Computed values

## hexagonal ErPt₂Sn (P6₃/mmc)
DFT (r2SCAN) results
L* value: 72
CIE 1976 a* coordinate: 7
CIE b*: 14
CIE 1976 a,b chroma: 15

## tetragonal Ca₂Pd₃AuAl₄ (P-4m2)
DFT (r2SCAN) results
L* value: 88
CIE 1976 a* coordinate: -3
CIE b*: 6
CIE 1976 a,b chroma: 6

## tetragonal Pd₄Pt₄Sb (I4/mmm)
DFT (r2SCAN) results
L* value: 85
CIE 1976 a* coordinate: 0.00
CIE b*: 4
CIE 1976 a,b chroma: 4

## orthorhombic YPtAl₄ (Cmcm)
DFT (r2SCAN) results
L* value: 80
CIE 1976 a* coordinate: 2
CIE b*: 0.00
CIE 1976 a,b chroma: 2

## BaNiIr2 (R-3m)
DFT (r2SCAN) results
L* value: 79
CIE 1976 a* coordinate: -1
CIE b*: 0.00
CIE 1976 a,b chroma: 1

## trigonal Zn₇Ga₄Al (P-3m1)
DFT (r2SCAN) results
L* value: 93
CIE 1976 a* coordinate: 2
CIE b*: -1
CIE 1976 a,b chroma: 2

## hexagonal Ca₂AgAuP₂ (P-6m2)
DFT (r2SCAN) results
L* value: 74
CIE 1976 a* coordinate: -5
CIE b*: 1
CIE 1976 a,b chroma: 5

## tetragonal Ti₃Fe₄Al (P4/mmm)
DFT (r2SCAN) results
L* value: 80
CIE 1976 a* coordinate: -1
CIE b*: -2
CIE 1976 a,b chroma: 2

## MoCo3Ga2 (P4/mmm)
DFT (r2SCAN) results
L* value: 77
CIE 1976 a* coordinate: -2
CIE b*: 0.00
CIE 1976 a,b chroma: 2

## orthorhombic Mg₅GaSn₆ (Cmmm)
DFT (r2SCAN) results
L* value: 91
CIE 1976 a* coordinate: 0.00
CIE b*: 1
CIE 1976 a,b chroma: 1

## hexagonal HfTiAsP (P-6m2)
DFT (r2SCAN) results
L* value: 75
CIE 1976 a* coordinate: -1
CIE b*: 4
CIE 1976 a,b chroma: 4

## rhombohedral Sc₄PdPt₂ (R-3m)
DFT (r2SCAN) results
L* value: 71
CIE 1976 a* coordinate: 2
CIE b*: 12
CIE 1976 a,b chroma: 12

## rhombohedral La₂Zn₁₅Al₂ (R-3m)
DFT (r2SCAN) results
L* value: 87
CIE 1976 a* coordinate: -1
CIE b*: 0.00
CIE 1976 a,b chroma: 1

## orthorhombic La₆Ga₅Al (Immm)
DFT (r2SCAN) results
L* value: 83
CIE 1976 a* coordinate: -5
CIE b*: -1
CIE 1976 a,b chroma: 5

## monoclinic La₃Cu₄Au₂ (C2/m)
DFT (r2SCAN) results
L* value: 79
CIE 1976 a* coordinate: 17
CIE b*: 13
CIE 1976 a,b chroma: 21

## cubic TaNb₂W (F-43m)
DFT (r2SCAN) results
L* value: 77
CIE 1976 a* coordinate: 0.00
CIE b*: 0.00
CIE 1976 a,b chroma: 0.00

## Sr3Cu2Sn4 (C2/m)
DFT (r2SCAN) results
L* value: 73
CIE 1976 a* coordinate: -2
CIE b*: 5
CIE 1976 a,b chroma: 6

## TbGa2 (P6/mmm)
DFT (r2SCAN) results
L* value: 73
CIE 1976 a* coordinate: -1
CIE b*: 1
CIE 1976 a,b chroma: 1

## TiMn3Ga2C2 (P3m1)
DFT (r2SCAN) results
L* value: 78
CIE 1976 a* coordinate: -2
CIE b*: 4
CIE 1976 a,b chroma: 4

## tetragonal La₂Ir₄InGe₃ (P-4m2)
DFT (r2SCAN) results
L* value: 76
CIE 1976 a* coordinate: -3
CIE b*: 5
CIE 1976 a,b chroma: 6

## orthorhombic La₃Ni₂In₇ (Cmmm)
DFT (r2SCAN) results
L* value: 78
CIE 1976 a* coordinate: -1
CIE b*: 2
CIE 1976 a,b chroma: 2

## Y2Ni4GeP3 (P4mm)
DFT (r2SCAN) results
L* value: 73
CIE 1976 a* coordinate: 1
CIE b*: 3
CIE 1976 a,b chroma: 3

## trigonal SrLa₂ (P-3m1)
DFT (r2SCAN) results
L* value: 83
CIE 1976 a* coordinate: 1
CIE b*: 2
CIE 1976 a,b chroma: 2

## cubic ScMgAl₄ (F-43m)
DFT (r2SCAN) results
L* value: 82
CIE 1976 a* coordinate: 5
CIE b*: 1
CIE 1976 a,b chroma: 5